First-principles data

r²SCAN + a Boltzmann size-effect model predicts that CaCu5-type SrCu5 (P6/mmm) (averaged over orientations, single crystal with fully diffuse surfaces) (remark: not checked against measurements; its bulk resistivity comes from a calculation that missed its lab check) has a line resistivity at 295 K (5 nm CD, aspect ratio 1) of 36.8 μΩ-cm, a line resistivity at 295 K (10 nm CD, aspect ratio 1) of 24.1 μΩ-cm, a line resistivity at 295 K (20 nm CD, aspect ratio 1) of 17.5 μΩ-cm and a line resistivity at 295 K (50 nm CD, aspect ratio 1) of 13.6 μΩ-cm.
DD-RSH-CAM + a hydrogenic model with r²SCAN's band mass gives Br on O's site in rutile GeO2 (P42/mnm) (remark: the host's gap may be too wide; this method missed its lab check) a transition level ε(0/+) measured from the VBM of 5.21 eV and a transition level ε(0/+) measured down from the CBM of 0.02 eV.
ωB97M-V//ωB97X-D3(BJ) predicts that the gas-phase dissociation MgCl(NHMe)⁺ → MgCl⁺ + NHMe (remark: not checked against measurements) has an E_diss at 0 K of 2.72 eV.
r2SCAN meta-GGA predicts that one impact of a neutral 25 eV Ar atom on rearranged form of amorphous SiO2 with F (incident along the normal, on a line that passes 0.56 Å from F 1.4 Å below the top and 0.92 Å from Si 2.3 Å below the top, slab at 0 K, at the moment of the greatest force on the projectile) (remark: not checked against measurements; one trajectory, not a mean; a learned potential made the glass) has an E_pot relative to the resting slab plus the isolated projectile of 8.56 eV.
one-shot HSE06 on r²SCAN+rVV10 orbitals and geometries predicts that a slab model of the monoclinic HfO2 (110) surface (P21/c, free-standing, 8 cation layers) (surface loading of 3 H2O for every 38 Å² of each face) (remark: this method missed its lab check; sensitive to the arrangement of H; the k-mesh can miss a band edge) has a depth of the bulk valence band maximum below the average of the two surface vacuum levels of 6.87 eV.
LAK on r²SCAN geometries predicts that a Ga atom (bonded to 4 O; 3.43 Å from the defect) at interstitial H (charge -1; as H on metal; nearest metals In at 2.0 Å, In at 2.1 Å, In at 2.3 Å, Zn at 2.8 Å and Ga at 3.4 Å) in amorphous indium gallium zinc oxide with an atomic ratio of In:Ga:Zn = 5:1:3 (remark: such values missed their lab check; a learned potential made the glass; usually not the lowest form at this charge; the sign means little, as η is near 1) has a ⁷¹Ga quadrupole coupling constant (C_Q) of 10.6 MHz.
HSE06-D3(BJ) on r²SCAN+rVV10 geometries predicts that a 3-layer stack of WSi2N4 in AbBcBbA BcCaCcB CbBaBbC stacking (sites lettered from the bottom, anions in capitals) (remark: not checked against measurements) has an electrostatic potential difference (vacuum above minus vacuum below) of 128.9 mV and a perpendicular 2D polarization P_⊥ (positive from bottom to top) of 1.141 pC/m.
DLPNO-CCSD(T)/CBS//B3LYP-D4 plus ωB97M-V/SMD solvation gives H3O⁺-promoted hydrolysis of the B-F bond of [B(OH)2F-F]⁻ in water (explicit solvation by 3 extra waters, 1 molar etchant, dissociative channel) (remark: this method missed its lab check) a ΔG of the reactant complex vs. separated reactants (25 °C) of -3.1 kJ/mol, a Gibbs energy of the first transition state relative to the separated reactants (B-F breaks and H transfer, 25 °C) of 49.9 kJ/mol, an intermediate-state free energy ΔG measured from the separate reactants at 25 °C (bond ruptured, nothing bound in its place) of 22.2 kJ/mol, a Gibbs free energy change ΔG on going from the separated reactants to the second TS (B–O bond formation) at 25 °C of 46.6 kJ/mol and a G_rel of the product complex (25 °C, reference: infinitely separated reactants) of 21.8 kJ/mol.
ωB97M-V//ωB97X-D3(BJ) predicts that the gas-phase dissociation MoCpBr2⁺ → MoCpBr + Br⁺ (remark: not checked against measurements) has an E_diss at 0 K of 7.66 eV.
harmonic transition-state theory on rev-vdW-DF2 gives the reaction H2O* → OH* + H* on Ni/Si-terminated NiSi(010) (axes b < a < c) (remark: this method missed its lab check on barriers) a log10 of the forward rate constant in s⁻¹ at 200 °C of 12.4, a log10 of the forward rate constant in s⁻¹ at 300 °C of 12.5, a log10 of the forward rate constant in s⁻¹ at 400 °C of 12.5, a 300 °C reverse rate constant per site at unit coverages, log10(k/s⁻¹) of 2.6 and a reactive sticking coefficient at 300 °C (log10) of 0.0.
CCSD(T)//ωB97X-D3(BJ) gives gaseous MoCp(NH2) (name: amido(cyclopentadienyl)molybdenum) (remark: not checked against measurements; spin-contaminated) an E(neutral) − E(anion) with both at the neutral equilibrium geometry of 0.37 eV, an AEA of 0.54 eV and an anion vertical detachment energy of 0.54 eV.
r²SCAN + Kubo-Greenwood on PBEsol geometries predicts that amorphous Ti36Al54C10 (melt-quenched, atoms at rest) (remark: this method missed its lab check on glasses; some light atoms bonded to each other; a learned potential made the glass) has a residual dc resistivity of 193 μΩ-cm.
r²SCAN with HSE06 band edges gives an iridium dopant on an indium site (IrIn) in bixbyite In2O3 (Wyckoff 8a site with 6 O neighbours, mean distance 2.18 Å, under the most favourable growth conditions, Δμ_Ir = 0 eV and Δμ_In = -2.49 eV relative to the elemental phases) (remark: a lower state may be missing; not checked against measurements) a formation energy (charge +3, Fermi level at VBM) of -3.73 eV, a formation energy (charge +2, Fermi level at VBM) of -3.09 eV, a formation energy (charge +1, Fermi level at VBM) of -1.75 eV, a formation energy (charge 0, Fermi level at VBM) of 0.47 eV and a formation energy with the Fermi level at midgap of -0.48 eV.
r²SCAN+rVV10 predicts that Y-substituted polar orthorhombic ZrO2 with Y on 6.25% of cation sites and 1.56% of the O sites vacant to compensate it ((111) film, -3% biaxial strain, Zr30Y2O63 SQS cell, single domain, axis 1 = long axis, axis 3 ∥ P (fluorite reference)) (remark: not checked against measurements) has a d33,f along the film normal of -6.51 pm/V.
rev-vdW-DF2 gives a bilayer of α-In2Se3 (fourfold side up) on α-In2Se3 (fourfold side down) in AbBcA CaBbC stacking (stacking notation starts at the bottom, capitals mark anions) (remark: not checked against measurements) an interlayer shear mode of rigid layers of 11.3 cm^-1 and a layer-breathing mode (LBM) frequency for rigid layers of 22.5 cm^-1.
r²SCAN+rVV10//rev-vdW-DF2 predicts that the reaction RuCp2(g) + Al(C2H5)3(g) → RuAl(s) + 2 CpH(g) + 3 C2H4(g) + 1/2 H2(g) (remark: this method missed its lab check, putting depositions too far uphill) has an E_elec(products) − E_elec(reactants) of 1.73 eV, a reaction free energy at 200 °C with each gas at 1 bar of -0.97 eV, a reaction free energy at 300 °C with each gas at 1 bar of -1.48 eV and a reaction free energy at 400 °C with each gas at 1 bar of -1.97 eV.
r²SCAN+rVV10//rev-vdW-DF2 gives CHNH2* dissociation to CHNH* + H* over the Ru/Si-terminated CsCl-type RuSi(110) slab (remark: the same calculation in rev-vdW-DF2 missed its lab check) an activation energy from the adsorbed reactant of 1.25 eV.
r²SCAN+rVV10 gives the reaction Si-N + H2 → Si-H + H-N of one molecule with one Si-N bond in a-SiOCN containing 11 at.% H (Si40O40N18C10H14 cell) (at one 1.74 Å bond picked for a low transition state, with the attacked Si bonded to 1 O, 1 N and 2 C, and the leaving N to 1 H and 2 Si at angles of 113° and 121° to the bond) (remark: not checked against measurements; the glass is a bond-switching model) a ΔE(free molecule + empty glass → pre-reaction complex) of -0.12 eV.
r²SCAN+rVV10//rev-vdW-DF2 gives the reaction MoH2(Cp)* → MoH(Cp)* + H* on Mo(110) (remark: the same calculation in rev-vdW-DF2 missed its lab check) an activation energy from the adsorbed reactant of 0.38 eV.
r²SCAN+rVV10//rev-vdW-DF2 predicts that the reaction Mo(N(CH3)2)4(NH)* → Mo(HN(CH3)2)(N(CH3)2)3N* on Mo/N-terminated β-Mo2N(001) (remark: this method puts whole depositions too far uphill) has an energy change of the surface reaction, each species adsorbed on its own of 0.37 eV.
r2SCAN meta-GGA gives an O atom (bonded to 1 Ga and 2 Zn; 3.70 Å from the defect) at an O vacancy (charge 0; the missing O was bonded to 1 Ga and 2 Zn; nearest metals Zn at 1.5 Å, Ga at 1.6 Å, Zn at 1.8 Å, Zn at 3.4 Å and In at 3.6 Å) in amorphous In-Ga-Zn oxide (In:Ga:Zn = 1:1:4) (remark: such values missed their lab check; a learned potential made the glass) a nuclear quadrupole coupling constant C_Q of ¹⁷O of 4.15 MHz and a quadrupole asymmetry parameter η of 0.35.
transition-state theory with Eckart tunneling on PW6B95-D3(BJ)//ωB97X-D3(BJ) gives the gas-phase reaction RhCl3 + N2H4 → Rh(NH2NH)Cl2 + HCl (remark: the same calculation in ωB97M-V missed its lab check on rates; in ωB97M-V at 300 °C it's limited by collisions, so only an upper bound; a ground state's spin is unsure; overstated, as the saddle lies below the reactants) a log₁₀ of the second-order rate constant (cm³ molecule⁻¹ s⁻¹) in the infinite-pressure limit at 100 °C of -9.4, a log₁₀ of the second-order rate constant (cm³ molecule⁻¹ s⁻¹) in the infinite-pressure limit at 200 °C of -9.3, a log₁₀ of the second-order rate constant (cm³ molecule⁻¹ s⁻¹) in the infinite-pressure limit at 300 °C of -9.3 and a log₁₀ of the second-order rate constant (cm³ molecule⁻¹ s⁻¹) in the infinite-pressure limit at 400 °C of -9.2.
r²SCAN+rVV10 gives Co interstitial within a freestanding 2H-WS2 monolayer (remark: the same atoms are lower as another defect; such values missed their lab check) a transition level ε(+/2+) measured from the VBM of -0.44 eV, a transition level ε(+/2+) measured down from the CBM of 2.41 eV, a vacuum-referenced (+2/+1) charge transition level of -6.39 eV, a transition level ε(0/+) measured from the VBM of 0.26 eV, a transition level ε(0/+) measured down from the CBM of 1.72 eV and a vacuum-referenced (+1/0) charge transition level of -5.70 eV.
B2GP-PLYP-D3(BJ)//ωB97X-D3(BJ) gives e + Cu(N2) → N2+ + Cu- + e (ion-pair production, gas phase) (remark: not checked against measurements) a thermochemical threshold at 0 K of 14.51 eV.